ScCu2Si2 [I4/mmm] ((001) top surface, current along [100], single crystal with fully diffuse surfaces) was studied in r2SCAN + a Boltzmann size-effect model (remark: not checked against measurements; its bulk resistivity comes from a calculation that missed its lab check), where its thin-film resistivity at 295 K (5 nm thick) equals 18.9 μΩ cm, its thin-film resistivity at 295 K (10 nm thick) equals 14.7 μΩ cm and its thin-film resistivity at 295 K (20 nm thick) equals 12.1 μΩ cm.

Within HSE, a defect pair of H at an interstitial site and a F substitutional on O (H(i)–F(O)) in baddeleyite-type hafnium oxide (on the O site with 3 Hf neighbours at a mean 2.08 Å, net spin 1 μB at charge -1 and 0 μB at charge -2, in a metastable form at charge -2) (remark: one charge is never the lowest (negative U); one charge would lose its carrier to a band; the host also self-traps holes; such energies were too low in their lab check) is found to have a vertical emission energy if radiative (hole capture at charge -2) of 4.92 eV.

the He + Cl system (two neutral atoms in free space) (lowest electronic state found, relative to the separate atoms) was studied in scalar-relativistic r2SCAN (remark: not checked against measurements), where its interaction energy (0.25 Å apart) equals 579.2 eV, its interaction energy (0.3 Å apart) equals 411.5 eV, its interaction energy (0.35 Å apart) equals 298.7 eV, its interaction energy (0.4 Å apart) equals 218.8 eV, its interaction energy (0.45 Å apart) equals 161.3 eV and its interaction energy (0.5 Å apart) equals 119.8 eV.

Within DD-PBE0 on HSE06 geometries, a Zn vacancy (V(Zn)) in IGZO (InGaZnO4) [P2/m] (Ga and Zn ordered in rows, charge -1, spin 1/2, about Cs symmetry, nucleus: O with 3 In at 2.20 to 2.21 Å, with the most spin) (remark: this charge is never the stable one) is found to have an isotropic ¹⁷O hyperfine coupling a of -51.1 MHz, an axial ¹⁷O hyperfine coupling b (A∥ = a + 2b) of -124 MHz, a quadrupole coupling eQVzz/h of ¹⁷O of -13.7 MHz and a net spin on the atom (in its Voronoi cell) of 0.839 electrons.

SiMe3(NMe2) adsorbed on hydroxylated anatase TiO2(001), with 4.7 terminal OH per nm² (coverage 0.78 per nm², intact) was studied in RPA@PBEsol//r2SCAN+rVV10 (remark: not checked against measurements; the real surface's reconstruction is left out; at best metastable, as a reacted form is lower in r2SCAN+rVV10), where its adsorption energy (negative if bound) equals -0.82 eV.

the nitrogen-on-oxygen substitutional defect in amorphous indium-gallium-zinc oxide (In:Ga:Zn molar ratio of 10:1:1) (at an O site originally bonded to In at 2.07 Å, In at 2.10 Å, In at 2.16 Å) was studied in HISS (remark: a learned potential made the glass; not checked against measurements, and a related check on crystals missed; one site in one model), where its reaction energy of filling the O vacancy (negative if favourable) (from ½N2, charge 0 when empty and -1 when filled, Fermi level at the conduction band minimum) equals 1.00 eV and its reaction energy of filling the O vacancy (negative if favourable) (from ½N2, charge +2 when empty and -1 when filled, Fermi level at the conduction band minimum) equals 1.07 eV.

Within r²SCAN, Mg substituting for Ni at the Σ3 (112)[1-10] symmetric tilt grain boundary in CsCl-type NiAl (one solute atom per 0.80 nm²) (remark: not checked against measurements) is found to have a segregation energy from a substitutional site in bulk NiAl (negative if bound) (most stable site) of -0.47 eV.

Within HSE, Fe on S's site in free-standing monolayer 2H-WS2 (remark: the spin is unsure; may be a broken-symmetry spin state; such sites, shapes and spins missed their lab check) is found to have a net spin moment (charge 0) of 2 μB.

The reaction Ru(PhEt)(Et-chd·H)* + H2 → RuH(PhEt)(Et-chd·H)* + H* (with that H on an atom that held the fragment) on Cu2O(100) with 5.6 bridging OH per nm² (a model of copper's native oxide), carrying the product of O-H* + Ru(PhEt)(Et-chd) → O-Ru(PhEt)(Et-chd·H)* (1.43 nm² cell, gas at 10 Pa) was studied in transition-state theory on rev-vdW-DF2//r2SCAN+rVV10 (remark: not checked against measurements; a by-product's leaving isn't counted; a lower path may exist; a product has no bond to the surface, and might desorb; other bonds change too; with estimated vibrations), where its log10 of the net rate per site in s⁻¹, ignoring competing reactions (150 °C) equals -8.8, its log10 of the net rate per site in s⁻¹, ignoring competing reactions (250 °C) equals -6.4, its log10 of the net rate per site in s⁻¹, ignoring competing reactions (350 °C) equals -4.7 and its log10 of the net rate per site in s⁻¹, ignoring competing reactions (450 °C) equals -3.9.

wurtzite Al0.75Sc0.25N containing 16.7 at.% yttrium relative to total cations ((0001) film at +1% biaxial strain, one quasi-random Al28Sc12Y8N48 cell, uniform polarization reversal through the layered hexagonal structure) was studied in DFT-LDA (remark: not checked against measurements), where its switching barrier equals 137.7 meV per formula unit and its energy of the reversed state relative to the start, with the dopants left in place equals 0.3 meV per formula unit.

Within r2SCAN+rVV10, Rh_3 adsorbed on the (2×2) O(hcp)/Ru(0001) surface at 0.25 ML O coverage (lowest form found, unreacted with the surface) (remark: this method missed its lab check; rests on an intact structure that is metastable against reacting with the surface; the program warned about an electronic state; the slab's magnetism may be an artefact) is found to have a binding energy per atom against isolated adatoms (positive if bound) of 0.54 eV and an energy to detach one atom as an isolated adatom of 1.02 eV.

Within r²SCAN, Fe on Al's site in α-Al2O3 [R-3c] (net spin 4 μB at charge +1 and 5 μB at charge 0, in a metastable form at charge +1) (remark: such energies were too low in their lab check) is found to have a vertical emission energy if radiative (electron capture at charge +1) of 4.99 eV and a vertical photoionization energy (hole release from charge +1) of 2.16 eV.

PtPb [P63/mmc] was studied in RPBE (remark: not checked against measurements), where its electron-phonon coupling constant λ equals 0.829, its transport electron-phonon coupling constant λ_tr (along a) equals 0.688, its transport electron-phonon coupling constant λ_tr (along c) equals 0.830 and its logarithmic average phonon energy ω_log equals 6.37 meV.

Within r2SCAN+rVV10//rev-vdW-DF2, RhCl(CO)* dissociation to Rh(CO)* + Cl* on Si-terminated RhSi(011), a MnP-type structure indexed with b < a < c (remark: the same calculation in rev-vdW-DF2 missed its lab check) is found to have an activation barrier from the adsorbed reactant of 0.43 eV.

Within HSE06 on r2SCAN geometries, an In atom (with a share of the trapped electrons; neighbours O at 2.24, 2.31, 2.34, 2.36 and 2.47 Å; nearest metal Zn at 3.04 Å; 3.02 Å from the defect) at interstitial H (charge -1; as a hydroxyl; nearest metals In at 2.7 Å, In at 2.7 Å, In at 3.0 Å, In at 3.3 Å and In at 3.5 Å) in amorphous In-Ga-Zn-O (In:Ga:Zn = 3:1:1) (remark: such values missed their lab check, which had only other elements; a learned potential made the glass; it may ionize in a larger cell; metals trap two of the electrons, and in HSE06 such forms are almost never as stable as charge +1) is found to have a quadrupole coupling C_Q of ¹¹⁵In of -180 MHz and a field-gradient asymmetry η of 0.77.

Within GGA-PBEsol, wurtzite GaN containing 16.7 at.% boron relative to total cations ((0001) film at -3% biaxial strain, one quasi-random Ga40B8N48 cell) (remark: not checked against measurements) is found to have a lattice constant a of 2.982 Å and a lattice constant c of 5.123 Å.

AlCl3 surface species on a RuAl(100) slab with aluminum termination was studied in RPBE//rev-vdW-DF2 (remark: the same calculation in rev-vdW-DF2 missed its lab check on binding energies), where its harmonic free energy of adsorption at 10 Pa (200 °C) equals -0.37 eV, its harmonic free energy of adsorption at 10 Pa (300 °C) equals -0.11 eV and its harmonic free energy of adsorption at 10 Pa (400 °C) equals 0.15 eV.

Zn at the Σ11 (113)[1-10] symmetric tilt grain boundary in fcc Ir (substituting for Ir, 1.17 solute atoms per nm²) was studied in PBEsol + spin-orbit coupling + Landauer transport (remark: the same calculation in r2SCAN missed its lab check on pure metals' clean boundaries; may not be converged), where its specific resistance added to the clean boundary's equals 0.071 fΩ m², its specific resistance equals 0.399 fΩ m², its mean electron reflection probability equals 43.6 % and its Landauer conductance per area equals 1.093 ×10¹⁵ S/m².

Within rev-vdW-DF2, the decomposition of surface-bound CH3OH to surface-bound CH3O and H on Mo(110) with 10.7 coadsorbed F atoms per nm² (1.12 nm² cell) (remark: this method missed its lab check on clean surfaces' barriers; the layer has a lower arrangement that the search missed; the barrier may be too high, as the path starts above the reactants' lowest state; counts from the reactant's rearranged layer; the top may be too high, as its layer is in a higher form than the reactant's; any barrier to entering the layer is left out) is found to have an energy of the transition state relative to the gas-phase reactant of -0.28 eV.

A Sb substitutional on N (Sb(N)) in wurtzite gallium nitride (net spin 1 μB at charge +3 and 2 μB at charge +2) was studied in HSE (remark: the spin is unsure; a lower electronic state was found; such energies were too low in their lab check), where its vertical emission energy if radiative (electron capture at charge +3) equals 1.05 eV and its vertical photoionization energy (hole release from charge +3) equals 2.16 eV.

A surface Ti atom (bonded to 8 Si, and to N of the adsorbate; 0.2 Å above the adsorbate-free surface's top heavy atom; one of 2 alike) beside intact adsorbed HfCp(NMe2)3 on TiSi2(001) (Strukturbericht C54, clean surface) (coverage 0.64 per nm²) was studied in RPBE ΔSCF on r2SCAN+rVV10 geometries (remark: its lab check passed, but had no case like this; the thin slab distorts; the surface is metastable, as it has a lower form; partly dissociated, with a bond stretched by over 18%), where its core-level Ti 2p3/2 binding-energy shift (relative to the substrate's own line) equals 0.68 eV.

Within r²SCAN, an extra Ni atom in hydrogenated amorphous silicon carbonitride (SiCN:H) with 39% H (Fermi level at mid-gap) (remark: not checked against measurements; the glass is a bond-switching model) is found to have a most stable charge state of 0.00 e.

Within r2SCAN+rVV10, wurtzite AlN co-doped with 25% Mg and 25% Zr on the cation sublattice, with the dopants filling adjacent basal planes one after another (stress-free, Al24Mg12Zr12N48 cell) (remark: this method missed its lab check) is found to have an optical permittivity perpendicular to c of 5.33 and an optical permittivity along c of 5.29.

H2 adsorbed on NH2/NH-terminated amorphous Si3N4 (4.3 and 4.3 groups/nm², respectively) following the adsorption step Mo(cht)(CO)3 → Mo(cht)(CO)2* + CO (1.16 nm² cell) was studied in transition-state theory on ωB97M-V//r2SCAN+rVV10 (remark: not checked against measurements; one patch of a glass that a learned potential made; the slab has a lower form), where its log10 of the rate constant of molecular desorption in s⁻¹ (350 °C) equals 13.1 and its log10 of the rate constant of molecular desorption in s⁻¹ (450 °C) equals 13.1.